Calculated properties

CaPd5C3 (space group No. 14) | r2SCAN | ρ_calc 7.91 g/cm3 | formation energy with respect to competing phases 95 meV/atom | crystal binding energy relative to isolated atoms 5.21 eV per atom | Fermi-level density of states 0.65 per eV per atom
Sb2As2Se3 (space group R-3m) | r²SCAN+D4 | ρ_calc 5.84 g/cm3 | formation energy with respect to competing phases 59 meV/atom | Fermi-level density of states 0.05 per eV per atom
Sc2S3 (space group Immm) | r²SCAN+rVV10 | ρ_calc 2.91 g/cm3 | crystal binding energy relative to isolated atoms 5.73 eV per atom [measured: Sc2S3 (Fddd): density = 2.91 g/cm³, cohesive energy = 5.71 eV per atom (heats of formation)]
Cd3ZnO4 (space group No. 166) | r2SCAN | ρ_calc 7.96 g/cm3 | formation energy with respect to competing phases 58 meV/atom | crystal binding energy relative to isolated atoms 3.30 eV per atom
Li2CdSiTe4 (space group No. 82) | r²SCAN+rVV10 | ρ_calc 4.53 g/cm3 | crystal binding energy relative to isolated atoms 3.03 eV per atom
YAuF6 (space group I4/m) | r2SCAN | ρ_calc 5.96 g/cm3 | formation energy with respect to competing phases 27 meV/atom | crystal binding energy relative to isolated atoms 4.41 eV per atom
BaBiCuF7 (space group C2/m) | r2SCAN | ρ_calc 6.33 g/cm3 | crystal binding energy relative to isolated atoms 4.30 eV per atom
Ge5OSe4 (space group No. 194) | r²SCAN+rVV10 | ρ_calc 4.90 g/cm3 | formation energy with respect to competing phases 273 meV/atom | crystal binding energy relative to isolated atoms 3.60 eV per atom | Fermi-level density of states 0.15 per eV per atom
BaSrGa2Se5 (space group No. 176) | r2SCAN | ρ_calc 4.66 g/cm3 | formation energy with respect to competing phases 267 meV/atom | crystal binding energy relative to isolated atoms 3.72 eV per atom
Cu3PdSbSe5 (space group P212121) | r²SCAN+rVV10 | ρ_calc 5.98 g/cm3 | formation energy with respect to competing phases 91 meV/atom | crystal binding energy relative to isolated atoms 3.49 eV per atom | Fermi-level density of states 0.36 per eV per atom
Sc2Si2N4Se (space group No. 14) | r²SCAN+rVV10 | ρ_calc 3.67 g/cm3 | formation energy with respect to competing phases 187 meV/atom | crystal binding energy relative to isolated atoms 5.98 eV per atom
Ba2CuSe3 (space group P4/nmm) | r2SCAN | ρ_calc 5.43 g/cm3 | formation energy with respect to competing phases 2 meV/atom | crystal binding energy relative to isolated atoms 4.26 eV per atom | Fermi-level density of states 0.24 per eV per atom